First-principles data

## Pb3CdSe4 (space group P4/mmm)
GFN1-xTB (tight binding) results
compression modulus: 79 GPa

## InFeRh4Al2 (space group P4/mmm)
MACE-MPA-0 (machine-learned potential) results
remark: not the ground state
compression modulus: 191 GPa

## KHgH₃ (space group Pm3̄m)
PET-MAD-S 1.6 (machine-learned potential) results
compression modulus: 49 GPa

## Li₂CuTaS₄ (space group Pc)
PET-MAD-S 1.6 (machine-learned potential) results
compression modulus: 43 GPa

## NbAl6 (space group C2/m)
PET-OMAD-S (machine-learned potential) results
compression modulus: 94 GPa

## Tl₂TeCl₄I₂ (space group I4/m)
r²SCAN results
compression modulus: 14 GPa

## HfPtGe (space group Pnma), on the lattice of WPtGe
PET-MAD-S 1.6 (machine-learned potential) results
compression modulus: 249 GPa

## ZrZnInAl (space group Pmmm)
LDA results
compression modulus: 115 GPa

## YPd₅S (space group P4/mmm)
MACE-MPA-0 (machine-learned potential) results
compression modulus: 117 GPa

## Sc₅Co (space group C2/m)
PET-OMat-S (machine-learned potential) results
compression modulus: 57 GPa

## Rh₂Au (space group P3̄m1)
PBEsol results
compression modulus: 241 GPa

## V₃Nb₇ (space group C2/m)
SevenNet-l3i5 (machine-learned potential) results
compression modulus: 176 GPa

## Rb₄HgP₂ (space group R3̄m)
PBEsol results
compression modulus: 16 GPa

## ordered Ga₀.₆Al₀.₄P₀.₄Sb₀.₆ (space group I4̄m2), on the lattice of Ga3Al2As2Sb3
PBEsol results
compression modulus: 50 GPa

## ordered TaSb₀.₅As₀.₂₅P₀.₂₅ (space group P3̄m1)
PBEsol results
compression modulus: 155 GPa

## V5RhIn2 (space group P-4m2)
MACE-MPA-0 (machine-learned potential) results
compression modulus: 129 GPa

## fluorite TiO₂ (space group Fm3̄m)
PET-OMat-S (machine-learned potential) results
compression modulus: 244 GPa
experimental value: TiO2 (rutile, P42/mnm): bulk modulus 211.5 GPa (adiabatic)

## Cr2ZnC (space group R-3m)
SevenNet-0 (machine-learned potential) results
compression modulus: 154 GPa

## ordered AlTe₀.₅Se₀.₅ (space group P3m1)
HSE06+D3 results
compression modulus: 21 GPa

## Co₄Ga₃Sn (space group R3̄m)
MACE-MPA-0 (machine-learned potential) results
compression modulus: 163 GPa

## HfSeHBr (space group R3m)
r2SCAN+D3(BJ) results
compression modulus: 44 GPa

## Ba6Mn2N6O (space group R-3)
PBEsol results
compression modulus: 59 GPa

## Ru₄PtNi (space group Cm), Cm order with 50% unlike pairs
MACE-MPA-0 (machine-learned potential) results
compression modulus: 306 GPa

## ordered ScCuGe₀.₅Si₀.₅Sb (space group P4̄m2)
HSE06 results
compression modulus: 85 GPa